Computed values

Au3Zn7 [C2/m, #12] by r2SCAN -> elastic constant (C44) 31.2 GPa, elastic constant (C55) 21.3 GPa, elastic constant (C66) 34.2 GPa, elastic constant (C15) 7.7 GPa, elastic constant (C25) 9.8 GPa, elastic constant (C35) -7.4 GPa
Sc3Ir2CuAl3 [P-62m, #189] by r2SCAN -> wavelength (dip in reflectance) 520 nm, reflectance (dip in reflectance) 52 %
ScPd6Si4 [P-6m2, #187] by r2SCAN -> wavelength (dip in reflectance) 570 nm, reflectance (dip in reflectance) 44 %
Zr4Ir3 [R-3m, #166] by r2SCAN -> volume 19.6 Å³/atom